{"formula": "O at a subsurface interstitial site of Si-terminated NbSi2(10-12)", "case": "4.9 O/nm² adlayer (5 per cell), weakest-bound atom placed in its most stable position at most 2.15 Å beneath the surface, all others adsorbed", "xc": "RPBE on rescaled rev-vdW-DF2 geometries", "remark": "the same calculation in rev-vdW-DF2 missed its lab check on pure metals", "energy difference ΔE with respect to O at the surface adsorption site [eV]": 1.77}
{"formula": "gas-phase dissociative ionization e⁻ + SiCpH2 → SiCpH⁺ + H + 2 e⁻", "xc": "PBE0-D3(BJ)//ωB97X-D3(BJ)", "remark": "not checked against measurements", "thermochemical reaction threshold ΔE(0 K) [eV]": 9.45}
{"formula": "hexagonal TiS", "sg": "P-6m2, no. 187", "case": "r2SCAN-relaxed structure", "xc": "r2SCAN + Boltzmann transport with a constant mean free path", "remark": "this method missed its lab check", "295 K Hall concentration (unsigned, from the mean Hall coefficient) [×10²² cm⁻³]": 0.218, "μ_H(295 K) per nm of mean free path [cm2/V·s]": 3.31}
{"formula": "elementary step *HCO → *CH + *O on tetragonal-phase MoSi2(110) with mixed Mo/Si termination", "xc": "rev-vdW-DF2", "remark": "not checked against measurements", "ΔE of reaction with adsorbates at infinite separation [eV]": -1.37}
{"formula": "an extra N atom in amorphous Ti42Si8N50", "case": "mean over cells, without zero-point energy", "xc": "DFT-r2SCAN", "remark": "not checked against measurements; exchange with the host's own atoms wasn't searched, and may be easier; for H in metallic glasses such barriers are mostly above the measured ones; a learned potential made the glass", "per-atom activation energy of the permeation coefficient with N2 gas as the reference state [eV]": 1.01}
{"formula": "single V atom on freestanding InSe monolayer with one Se vacancy in the top Se layer", "case": "TS for passing through the sheet", "xc": "r2SCAN+rVV10", "z (mid-plane of the sheet = 0) [Å]": -1.97, "QTAIM charge of V [e]": 0.96, "m_Hirshfeld(V) [Bohr magnetons]": 2.70, "total magnetization [Bohr magnetons]": 3, "nearest-neighbour V–Se distance [Å]": 2.43, "nearest-neighbour V–In distance [Å]": 2.62}
{"formula": "clean (110) surface of GaAs", "case": "reaction Al(CH3)3(g) → Al(CH3)2* + CH3* (dissociative adsorption; Al(CH3)2 goes to the As atom and CH3 to the Ga atom) at two bonded surface atoms (bare Ga and bare As), surface cell area 1.35 nm²", "xc": "rev-vdW-DF2//r2SCAN+rVV10", "remark": "r2SCAN+rVV10 missed its lab check on barriers", "activation barrier from the adsorbed state [eV]": 0.24, "ΔE_TS with reactants at infinite separation as reference [eV]": -0.69, "reverse activation energy [eV]": 0.35}
{"formula": "gas-phase reaction Zr(CH2SiMe3)(NMe2)3 → Zr(NMe2)3 + CH2SiMe3", "xc": "CCSD(T)//PBE0-D3(BJ)", "remark": "not checked against measurements", "bond dissociation enthalpy, ΔH_298 [kJ mol⁻¹]": 323.2}
{"formula": "diamond cubic Si", "case": "Sc_i, charge 0, spin 3/2, about Td symmetry, nucleus: Si with 4 Si at 2.34 to 2.45 Å and 1 Sc at 2.79 Å, 2.79 Å from the atom with the most spin, mean of 6 alike", "xc": "r2SCAN on HSE06 geometries", "remark": "the ground state is unsure; sensitive to the k-mesh", "integrated spin magnetization in the atom's Voronoi volume [electrons]": 0.122}
{"formula": "single Ru adatom on Mo(110) with Cu in a quarter of its top layer", "xc": "transition-state theory on PBEsol with r2SCAN+rVV10's prefactor", "remark": "not checked against measurements; the added element's arrangement is assumed", "adatom hop rate per path along the easy diffusion direction at 25 °C [s⁻¹]": 2.1e-05, "adatom hop rate per path along the easy diffusion direction at 100 °C [s⁻¹]": 0.053, "adatom hop rate per path along the easy diffusion direction at 250 °C [s⁻¹]": 400, "adatom hop rate per path along the easy diffusion direction at 400 °C [s⁻¹]": 56000}
{"formula": "O_i in a-In-Ga-Zn-O (In:Ga:Zn = 5:1:3)", "case": "at a site where it rests at charge 0 as a peroxide ion, with O bonded to Ga at 2.03 Å, Zn at 2.14 Å, In at 2.37 Å, and O bonded to Zn at 2.13 Å, Zn at 2.21 Å, In at 2.31 Å", "xc": "DFT-HSE06", "remark": "a learned potential made the glass; not checked against measurements, and a related check on crystals missed; the RPA puts such levels lower in energy; one site in one model", "(2-/0) transition level below the conduction band [eV]": 0.64}
{"formula": "free-standing monolayer 1H-MoS2 at 4% biaxial tension with two S vacancies, one in each face and as close as possible, plus one adsorbed Al atom", "case": "adsorption site, 79-atom periodic sheet", "xc": "HSE06+rVV10 on r2SCAN+rVV10 geometries", "absolute HOMO level on the vacuum scale, atom side [eV]": -6.01, "ε_LUMO relative to E_vac on the atom's side [eV]": -5.20}
{"formula": "the aqueous conversion of [Sn(C2H3N3)(H2O)3]²⁺ (distorted seesaw, singlet, ligand bound by 1 ring N, protonated at ring N) to [Sn(C2H3N3)(H2O)2]²⁺ (trigonal pyramidal, singlet, ligand bound by 1 ring N, protonated at ring N)", "case": "balanced by liquid water; ligand, in any protonation state: 1,2,4-triazole", "xc": "PBE0-D3(BJ)/SMD//B3LYP-D4 with no outer waters", "remark": "not checked against measurements", "standard Gibbs free energy change at 25 °C [kJ mol⁻¹]": 10.7}
{"formula": "hydrogen-terminated germanium (100)-(2×1) with one hydrogen atom at each end of every dimer", "case": "band of the twist of CH2 bonded to C and N (3 modes per cell) at the reacting site after the step Ge-H* + Hf(NEtMe)4 → Ge-Hf(NEtMe)3* + HNEtMe, 1.3 nm² supercell", "xc": "DFT-PBEsol", "remark": "not checked against measurements; the product may have lower forms", "absolute IR intensity A per cell (E-field perpendicular to the surface) [km/mol]": 0.0}
{"formula": "the reaction cyclo[C(CH2)CCHCHCH]* + O* → cyclo[C(CH)CCHCHCH]* + OH* on Pt(111)", "xc": "rev-vdW-DF2", "remark": "this method missed its lab check", "reaction barrier referenced to the separately adsorbed reactants [eV]": 1.67}
{"formula": "a-InGaZnO (In:Ga:Zn = 1:4:1)", "case": "O atom (bonded to 1 In and 2 Ga; 2.61 Å from the defect) at an O vacancy (charge 0; the missing O was bonded to 1 In and 1 Ga; nearest metals Ga at 1.6 Å, In at 1.7 Å, Ga at 2.8 Å, Zn at 3.0 Å and Ga at 3.7 Å)", "xc": "DFT-r2SCAN", "remark": "not checked against measurements; a learned potential made the glass; with the core hole its sign may differ", "O 1s binding energy shift in the initial-state approximation, relative to the O mean in the pristine film [eV]": 0.07, "initial-state O 1s core-level binding energy shift relative to the same atom in the defect-free structure [eV]": 0.27}
{"formula": "isolated neutral K–Ti diatomic system", "case": "lowest state identified, spin-unrestricted SCF", "xc": "scalar-relativistic r2SCAN", "net number of unpaired spins at a separation of 0.2 Å": 1, "net number of unpaired spins at a separation of 0.25 Å": 3, "net number of unpaired spins at a separation of 0.3 Å": 3, "net number of unpaired spins at a separation of 0.35 Å": 3, "net number of unpaired spins at a separation of 0.4 Å": 1, "net number of unpaired spins at a separation of 0.45 Å": 1}
{"formula": "CHC(ads) → C2(ads) + H(ads) on Si-terminated IrSi(011) (axes b < a < c)", "xc": "RPBE//rev-vdW-DF2", "energy barrier for the surface reaction from the adsorbed initial state [eV]": 1.89}
{"formula": "[WO3(H3SiO4)]- in aqueous media", "case": "tetrahedral, singlet, ligand bound by 1 O, protonated at O ×3; ligand, in any protonation state: silicate", "xc": "B3LYP-D4/C-PCM with 12 explicit outer waters", "mean tungsten–ligand oxygen bond length [Å]": 1.877, "mean W–O(oxido) bond length [Å]": 1.767, "number of hydrogen bonds accepted from the solute by outer-shell water molecules": 3, "number of hydrogen bonds donated to the solute by outer-shell water molecules": 7}
{"formula": "anatase TiO2 with 1 In for Ti and 1 interstitial Li in 8 formula units", "case": "lowest arrangement found, stress-free", "xc": "HSE06 on r2SCAN+rVV10 geometries", "remark": "the same calculation in r2SCAN+rVV10 missed its lab check; these methods wrongly put other TiO2 phases below rutile", "E_rel (rutile reference) [meV per formula unit]": -67.4}
{"formula": "2H-phase MoSe2 (P63/mmc) with 4.17% Nb-for-Mo substitution (dopant concentration 6.7×10²⁰ cm⁻³)", "case": "neutral dopants periodically arranged in the layered bulk, cell fixed to the undoped r2SCAN+rVV10 one, spin-orbit interaction omitted", "xc": "TASK on r2SCAN+rVV10 geometries", "remark": "the same calculation in HSE06 missed its lab check", "calculated ΔE_g on doping (host-like band edges) [eV]": -0.043}
{"formula": "amorphous SiO2 surface with an OH density of 4.1 nm⁻²", "case": "W(CO)6 adsorbed on a full inhibitor layer of (dimethylamino)trimethylsilane (bound by SiMe3(NMe2) + H* → SiC3H9* + C2H7N; 2.8 per nm²), 1.45 nm² surface unit cell", "xc": "transition-state theory on ωB97M-V//r2SCAN+rVV10", "remark": "not checked against measurements; one patch of a glass that a learned potential made; the slab has a lower form; with estimated vibrations", "Arrhenius desorption activation energy of the intact molecule at 250 °C [eV]": 0.49, "decadic logarithm of the molecular desorption rate constant in s⁻¹ at 150 °C": 10.6, "decadic logarithm of the molecular desorption rate constant in s⁻¹ at 250 °C": 11.8, "decadic logarithm of the molecular desorption rate constant in s⁻¹ at 350 °C": 12.5}
{"formula": "m-HfO2", "case": "Vac_O-F_O complex, at O sites with 4 Hf neighbors (average 2.20 Å) and 3 Hf neighbors (average 2.08 Å), spin moment 1 μB in the 0 charge state and 0 μB in the -1 charge state", "xc": "DD-r2SCAN + one-dimensional multiphonon theory with HSE06 coupling", "remark": "near or past the s-wave limit, so it only shows fast capture; such values missed their lab check badly, and real capture can be far faster", "direct NMP electron capture cross section, 300 K, charge state 0 [cm²]": 3.3e-14}
{"formula": "wurtzite AlN co-doped with Si on 2.08% of cation sites and C on 2.08% of anion sites", "case": "zero external stress, random alloy modelled by one Al47SiCN47 SQS", "xc": "DFT-HSE06", "remark": "the same calculation in r2SCAN+rVV10 missed its lab check", "optical dielectric constant normal to the c-axis": 4.18, "ε_zz^∞ (z ∥ c)": 4.36}
{"formula": "parallel-stacked bilayer BN sliding from the Ab Bc to the Ab Ca configuration", "case": "with +2% biaxial strain applied, stacking notation starts at the bottom, capitals mark anions", "xc": "DFT (LDA)", "remark": "not checked against measurements", "2D elastic stiffness constant C11 of the monolayer [N/m]": 262.9, "2D elastic stiffness constant C12 of the monolayer [N/m]": 47.8}
{"formula": "the reaction Ta(NH3)Br2* → Ta(NH3)Br* + Br* on N-terminated ε-TaN(10-11)", "xc": "optB88-vdW//rev-vdW-DF2", "remark": "this method puts whole depositions too far uphill", "ΔE of reaction with adsorbates at infinite separation [eV]": -0.37}
{"formula": "amorphous In-Ga oxide (In:Ga = 3:1)", "case": "Ga atom (bonded to 4 O; 3.54 Å from the defect) at an O vacancy (charge 0; the missing O was bonded to 3 In and 1 Ga; nearest metals In at 1.9 Å, In at 2.2 Å, In at 2.5 Å, Ga at 3.1 Å and Ga at 3.5 Å)", "xc": "DFT-r2SCAN", "remark": "such values missed their lab check; a learned potential made the glass; it may ionize in a larger cell; includes a lasting rearrangement of the glass", "⁷¹Ga quadrupolar coupling constant C_Q [MHz]": 17.0, "quadrupole asymmetry parameter η": 0.44}
{"formula": "wurtzite AlN", "sg": "P63mc", "case": "Si on Al's site next to a vacancy of Al, in the lowest form on its migration path", "xc": "DFT-HSE06", "remark": "a rival form or path lies close; not checked against measurements", "Ω_rel for q = -2 with E_F at the valence-band maximum [Å³]": 2.1, "trace of the relaxation volume tensor for q = -2, E_F at the CBM [Å³]": -11.9}
{"formula": "gaseous Rh(MeCp)", "case": "name: (methylcyclopentadienyl)rhodium", "xc": "binary-encounter-Bethe (BEB) theory on Hartree-Fock orbitals with an ωB97M-V threshold", "remark": "not checked against measurements; Hartree-Fock's electronic state may differ from DFT's", "total ionization cross section at an incident electron energy of 50 eV [Å²]": 19.2, "total ionization cross section at an incident electron energy of 70 eV [Å²]": 20.1, "total ionization cross section at an incident electron energy of 100 eV [Å²]": 19.6, "total ionization cross section at an incident electron energy of 200 eV [Å²]": 15.6, "total ionization cross section at an incident electron energy of 500 eV [Å²]": 9.23, "total ionization cross section at an incident electron energy of 1000 eV [Å²]": 5.61}
{"formula": "wurtzite-structure Al0.67Sc0.33N with 16.7% of its cation sites occupied by Ga", "case": "(0001) film, biaxial strain ε = 0%, one quasi-random cation arrangement in an Al24Sc16Ga8N48 cell", "xc": "DFT-PBEsol", "remark": "the same calculation in r2SCAN+rVV10 missed its lab check", "kt2 (electromechanical coupling) [%]": 19.6}
{"formula": "complexation equilibrium [Sn(H2O)5]²⁺ + C2H3O2⁻ ⇌ [Sn(C2H4O2)(OH)(H2O)2]⁺ + 2 H2O in water", "case": "ligand, in any protonation state: acetate", "xc": "LC-ωPBE-D3(BJ)/SMD//B3LYP-D4 with no outer waters", "remark": "the same calculation in ωB97M-V/SMD missed its lab check; the method's mean absolute error on like measurements is 8.8 log units", "log10 K_assoc at T = 25 °C": 11.4}
{"formula": "hexagonal Pd2Si", "sg": "P-62m, no. 189", "case": "isolated 1.12 nm thick (10-10) slab, 14-atomic-layer slab, Pd-terminated on both sides, unrelaxed spacing of 0.34 Å to the subsurface Si layer", "xc": "RPBE on rescaled r2SCAN geometries", "remark": "not checked against measurements", "energy per atom relative to the bulk crystal at 0 K [eV/atom]": 0.189, "(E − E_bulk)/A at 0 K (A the nominal surface area) [J m⁻²]": 1.17}